Within hybrid DFT (HSE06), a N-site vacancy next to Hf substituting for Al in wurtzite AlN in P6_3mc, no. 186 (charge 0, spin 1, about Cs symmetry, nucleus: Al with 3 N at 1.89 to 1.92 Å, 2.84 Å from the atom with the most spin) (remark: the isotropic part lacks core polarization) is found to have a principal ²⁷Al hyperfine coupling of smallest magnitude of 72.3 MHz, a ²⁷Al principal hyperfine constant Aii (middle in magnitude) of 75.9 MHz and a principal ²⁷Al hyperfine coupling of largest magnitude of 98.4 MHz. Within hybrid DFT (HSE06), C substituting for O next to C substituting for O in alpha-Al2O3 (charge -1, spin 1/2, about C1 symmetry, nucleus: Al with 5 O at 1.87 to 2.05 Å and 1 C at 1.92 Å, 2.76 Å from the atom with the most spin) (remark: the isotropic part lacks core polarization) is found to have a principal ²⁷Al hyperfine coupling of smallest magnitude of 164 MHz, a ²⁷Al principal hyperfine constant Aii (middle in magnitude) of 165 MHz and a principal ²⁷Al hyperfine coupling of largest magnitude of 192 MHz. Within hybrid DFT (HSE06), Al on Ge's site in α-quartz GeO2 in P3121 (charge 0, spin 1/2, about C1 symmetry, nucleus: Al with 4 O at 1.70 to 1.87 Å, part of the defect, 1.87 Å from the atom with the most spin) (remark: HSE06, which gave the structure, may spread the hole too far; the isotropic part lacks core polarization) is found to have a principal ²⁷Al hyperfine coupling of smallest magnitude of -22.1 MHz, a ²⁷Al principal hyperfine constant Aii (middle in magnitude) of -24.6 MHz and a principal ²⁷Al hyperfine coupling of largest magnitude of -25.1 MHz.